When a surface Ga atom (bonded to 3 N, and to N of the adsorbate; level with the adsorbate-free surface's top heavy atom; Ga-N 1.87 to 1.96 Å, Ga-adsorbate N 2.01 Å) beside intact adsorbed Ti(NMe2)4 on pristine GaN (10-10) facet (areal coverage of 1.01 per square nanometer) is calculated with r²SCAN on r²SCAN+rVV10 geometries (remark: partly dissociated, with a bond stretched by over 18%), the Ga Bader charge (ground state) is 1.62 e and the atoms-in-molecules (AIM) charge on Ga with the core vacancy present and its charge counted is 1.93 e.